compound; symmetry; system; method; result
chalcopyrite cadmium tin phosphide; I-42d, #122; [110], [001] shear strain component = +1.5%; r2SCAN; "strain energy 0.771 meV atom⁻¹; tangential stress 0.646 GPa"
InAlP2; P-4m2; +0.5% biaxial strain in the (110) plane; r2SCAN; "strain energy 0.398 meV atom⁻¹; average in-plane stress (tensile positive) 0.567 GPa"
monoclinic hafnium dioxide; -; uniaxially strained by +2% along [001]; OFR2; "strain energy 2.812 meV atom⁻¹; uniaxial tensile stress (negative in compression) 4.360 GPa"
strontium peroxide (SrO₂); Immm, #71; uniaxially strained by +2% along [100]; PBEsol; "strain energy 1.472 meV atom⁻¹; uniaxial tensile stress (negative in compression) 1.677 GPa"
Fe3Al; Fm-3m; +2.4% biaxial strain in the (111) plane; MEAM (force field); "strain energy 13.30 meV atom⁻¹; average in-plane stress (tensile positive) 7.135 GPa"
ordered In₀.₂Al₀.₈P; R3m, #160; ε_biax = -0.5% in the (0001) plane; PET-OMAD-S (machine-learned potential); "strain energy 0.538 meV atom⁻¹; average in-plane stress (tensile positive) -0.823 GPa"
Sn3Ge8Pb; P3m1; -1.5% biaxial strain in the (11-20) plane; MACE-MPA-0 (machine-learned potential); "strain energy 3.936 meV atom⁻¹; average in-plane stress (tensile positive) -1.551 GPa"
ordered Ge₀.₃₇₅Si₀.₆₂₅; P-4m2, #115; biaxially strained by +3.6% in the (110) plane, cell otherwise fixed; rev-vdW-DF2; "strain energy 29.80 meV atom⁻¹; average in-plane stress (tensile positive) 5.701 GPa"
Zn₂HgSe₂Te; Cm, #8; [100], [010] shear strain component = +1.5%; r2SCAN; "strain energy 0.351 meV atom⁻¹; tangential stress 0.309 GPa"
ordered CdSe₀.₅Te₀.₅; P-4m2, #115; uniaxially strained by -1.5% along [001]; PBEsol; "strain energy 0.527 meV atom⁻¹; uniaxial tensile stress (negative in compression) -0.348 GPa"
black phosphorus; Cmce, #64; uniaxially strained by -0.75% along [100]; SCAN+rVV10; "strain energy 0.692 meV atom⁻¹; uniaxial tensile stress (negative in compression) -1.462 GPa"
Ti2Pt2GeSi; P-4m2; -1.2% biaxial strain in the (001) plane; TPSS; "strain energy 4.052 meV atom⁻¹; average in-plane stress (tensile positive) -2.203 GPa"
CsRbBi₂S₄; C2, #5; [100], [010] shear strain component = +1.2%; PET-OMat-S (machine-learned potential); "strain energy 0.093 meV atom⁻¹; tangential stress 0.067 GPa"
full-Heusler Co₂MnGa; -; under uniaxial strain of +1.6% in the [110] direction, other dimensions fixed; MACE-MPA-0 (machine-learned potential); "strain energy 3.031 meV atom⁻¹; uniaxial tensile stress (negative in compression) 5.037 GPa"
3R-tungsten disulphide; R3m, #160; [1-100], [11-20] shear strain component = +3%; GFN1-xTB (tight binding); "strain energy 3.998 meV atom⁻¹; tangential stress 2.518 GPa"
MgCdSnS3; P3m1; +1% biaxial strain in the (11-20) plane, other dimensions held; r2SCAN; "strain energy 2.170 meV atom⁻¹; average in-plane stress (tensile positive) 1.616 GPa"